Simulation summary

HSE06 predicts that a neutral Ba vacancy (16-fold site) in Ba3Au2In7 [C2/m] (36-atom cell, from the pure elements) (remark: doubtful: it includes the strain energy of another functional's geometry) has a ΔEf of 2.03 eV. r2SCAN predicts that Sr incorporated on the Ba sublattice in BaPt₂In [P6₃/mmc] (1 of 8 replaced) has a substitution energy of 0.08 eV. BLYP gives the neutral Ge vacancy in AuGeAs₂ [I-42d] (vs. pure elements, 32 atoms/cell) (remark: doubtful: it includes the strain energy of another functional's geometry) a ΔEf of 0.78 eV. r2SCAN predicts that RbK₄CuSb₂ [R-3m] has an a-axis length of 5.970 Å and a length of lattice vector c of 28.31 Å. r2SCAN gives ZrAuGa [Pnma] an average DOS within approximately ±0.4 eV of the Fermi level of 0.350 states/eV per atom. SevenNet-l3i5 (machine-learned potential) predicts that Cl incorporated on the Te sublattice (site 2 of 4) in GeBi₄Te₇ [P-3m1] (1 of 21 replaced) (remark: doubtful: it includes the strain energy of another functional's geometry) has a substitution energy of -0.87 eV. SevenNet-0 (machine-learned potential) gives Ca incorporated on the Fe sublattice (next to 4 Al and 4 Fe) in D03 Fe₃Al (1 of 24 replaced) a substitution energy of 2.78 eV. r²SCAN+rVV10 gives the (100) facet of trirutile Ta₂VO₆ (slab thickness = 4.8 Å) (remark: not the ground state) a magnetic moment of 0.33 μB per atom. HSE06 gives the neutral Sn vacancy in Ti₂TaSn [P4₂/mmc] (supercell size: 32 atoms) an average DOS within approximately ±0.4 eV of the Fermi level of 1.098 states/eV per atom. r2SCAN predicts that the (100) facet of SrCuZn₃ [Cmcm] (slab thickness = 12.0 Å) has an average distance from each atom to its closest neighbor of 2.621 Å, a vertical distance between the film's topmost and bottommost nuclei of 11.93 Å and a closest atom–atom distance of 2.413 Å. rVV10 gives I substituting for Se (site 2 of 5) in Ti2Sn3Se10 [P-1] (1 in 20) a substitution energy of -0.71 eV. PBEsol gives InGaAlN₃ [Cc] a calculated largest energy gap near the Fermi level of 1.665 eV and a calculated HOMO-LUMO gap of 1.665 eV. HSE12s predicts that the (110) facet of MgZrIrIn [F-43m] (slab thickness = 6.9 Å) has a calculated bandgap energy of 0.00 eV. PBEsol gives the (010) facet of Ta₂Nb₃Ru [Cmmm] (slab thickness = 6.8 Å) a WF of 4.57 eV. PBEsol gives the (0001) facet of Sc₄Rh₂Ga [R-3m] (slab thickness = 21.8 Å) an E_surf of 1.12 J m-2. r2SCAN predicts that Zn incorporated on the B sublattice in InAl₂BP₄ [Amm2] (1 of 4 replaced) has an a-axis length of 3.793 Å, a b-axis lattice constant of 7.711 Å, a length of lattice vector c of 10.86 Å, a mean dopant–neighbour distance over the 4 closest atoms of 2.443 Å and a change in average atomic volume of 1.962 %. HSE06 gives the (010) facet of Cd₂SeTe [Cm] (slab thickness = 11.1 Å) a valence band maximum below the vacuum level of 5.95 eV. Measurements on bulk Ga0.5In0.5P (alloy, F-43m) find a band gap of 1.9 eV (298 K, direct, random alloy (disordered Ga/In)). HISS gives the (010) facet of InGaP₂ [Cm] (slab thickness = 6.0 Å) a calculated direct gap Eg,dir of 1.597 eV. HSE12s gives the (010) surface of Ca2PtAu [Amm2] (3.9 Å film) (remark: doubtful) an average DOS within approximately ±0.2 eV of the Fermi level of 0.477 states/eV per atom. r2SCAN predicts that NaAgGa2Se4 [I-4] has a calculated bandgap energy of 1.51 eV. PET-OMAD-S (machine-learned potential) predicts that Se substituting for P (site 1 of 4) in In3GaP2As2 [R3m] (1 in 12) has a substitution energy of -0.45 eV. SevenNet-l3i5 (machine-learned potential) predicts that Ga₅PAs₄ [I-4m2] has a compression modulus of 64 GPa. r²SCAN+SOC gives the neutral Y vacancy in Y₂Pt₃CuGe₄ [P-4m2] (supercell size: 30 atoms) an average DOS within approximately ±0.4 eV of the Fermi level of 0.432 states/eV per atom. HSE06 predicts that BaCa2MgSe4 [Cmcm] has a calculated largest energy gap near the Fermi level of 2.779 eV and a calculated HOMO-LUMO gap of 2.779 eV. PBEsol gives the (11-20) facet of BaAgSi [P6₃/mmc] (slab thickness = 4.4 Å) a WF of 3.05 eV. LDA gives the (100) facet of Hf₃Zr₂Mn [Cmmm] (slab thickness = 4.9 Å) an average DOS within approximately ±0.2 eV of the Fermi level of 1.237 states/eV per atom. optB88-vdW gives a freestanding sheet of Lu₂SnCl₂ [P-3m1] (2 ML) a WF of 3.56 eV. BEEF-vdW gives the (10-10) surface of Mg2Sc3Pd4 [P-3m1] (7.9 Å film) a WF of 3.72 eV. PBEsol+DMFT predicts that the (10-11) facet of mu-phase Ta₇Fe₆ (slab thickness = 4.2 Å) has a highest long-lived on-site d-electron moment in the paramagnetic (PM) phase of 1.645 μ_B, a largest unscreened (instantaneous) d-shell local moment of 2.270 μ_B and a quasiparticle mass enhancement 1/Z of 2.096. SCAN+rVV10 predicts that the (010) surface of Ag2HgSiS3Se [Cm] (3.9 Å film) has a valence band maximum below the vacuum level of 5.78 eV. TASK gives the (110) facet of Al₂SbBi [I-42d] (slab thickness = 8.8 Å) a conduction band minimum below the vacuum level of 3.53 eV. r2SCAN gives TiCuB [Cmcm] an average DOS within approximately ±0.4 eV of the Fermi level of 0.301 states/eV per atom.